First-principles data

[transition-state theory on r2SCAN+rVV10] amorphous Si₄₀C₄₄H₆₀ (SiC:H, [H] = 42 at.%), reaction Si-Si + H2S → Si-SH + H-Si of one molecule with one Si-Si bond, Si–Si scission at a site chosen as representative, 2.39 Å bond, target Si bound to 1 H, 2 C and 1 Si, leaving-group Si to 2 C and 2 Si at 95°, 115° and 130° to the cleaved bond (remark: not checked against measurements; the glass is a bond-switching model; other bonds change too; may be several orders of magnitude too high; no tunnelling or back reaction): log10 of the reaction rate constant k in s⁻¹ at 25 °C, starting from the molecular precursor state beside the bond = -29.7, log10 of the reaction rate per bond in s⁻¹ at 25 °C, in equilibrium with the gas at 1 bar = -45.0
[TASK on r2SCAN geometries] wurtzite CdS (P63mc) with Ga on 6.25% of the Cd sites (1.2×10²¹ cm⁻³), periodic array of neutral dopants, at the undoped r2SCAN+rVV10 lattice, no spin-orbit coupling (remark: not checked against measurements; the Fermi level is uncertain): EF − EC = 1.131 eV
[LAK on r2SCAN geometries] a-InGaZnO₄ model prepared by cooling at 3 K/ps, O atom (bonded to 1 In and 2 Zn; 3.54 Å from the defect) at an O vacancy holding one H (charge -1; as H on metal; the missing O was bonded to 3 Ga; nearest metals Ga at 1.7 Å, Ga at 2.0 Å, Ga at 2.2 Å, Ga at 3.0 Å and Zn at 3.3 Å) (remark: such values missed their lab check; a learned potential made the glass; metals trap two of the electrons, and in HSE06 such forms are almost never as stable as charge +1): C_Q(¹⁷O) = 3.84 MHz
[RPBE on r2SCAN+rVV10 geometries] one Sc atom on free-standing single-layer 1T-PtSe₂ with one Pt atom removed (remark: not checked against measurements; may not be converged; the atom pulls one of the sheet's from its place; from below, a trap on the path costs more to leave; leaving the opening costs more): permeation barrier through the sheet from the upper side, relative to the adsorption site where the atom lands = 3.97 eV, permeation barrier through the sheet from the lower side, relative to the adsorption site where the atom lands = 0.14 eV